First-principles data

1. pristine RuAl(110), surface Ru atom (bonded to 6 Al and 4 Ru, and to O of the adsorbate; 0.1 Å above the adsorbate-free surface's top heavy atom) beside reacted MoO2Cl2 (split into Cl2MoO (on Al and Ru) and O (on Al and Ru)), coverage 1.00 per nm²: PBEsol ΔSCF on r2SCAN+rVV10 geometries (remark: its lab check passed, but had no case like this; its calibration, in a metal, may not carry over; other products may be lower) core-level Ru 3d5/2 binding energy (from the Fermi level, calibrated to one measured line) 278.73 eV
2. Ru(0001) with a quarter monolayer of atomic oxygen adsorbed at hcp hollows in a (2×2) arrangement, surface Ru atom (bonded to H and 9 Ru, and to C of the adsorbate; 1.2 Å below the adsorbate-free surface's top heavy atom) beside the adsorbed product of the step Ru(EtCp)2 → C14H17Ru* + H* (Ru(EtCp)2 dissociates at a C-H bond of an ethyl's CH3), coverage 0.99 per nm²: r2SCAN ΔSCF on r2SCAN+rVV10 geometries (remark: its lab check passed, but had no case like this; the product may have lower forms) core-level Ru 3d5/2 binding energy (from the Fermi level, calibrated to one measured line) 279.58 eV, core-level Ru 3d5/2 binding-energy shift (relative to the substrate's own line) -0.42 eV, initial-state part of the Ru 3d5/2 shift (relative to the substrate's own line) -0.38 eV, final-state (screening) part of the Ru 3d5/2 shift (relative to the substrate's own line) -0.04 eV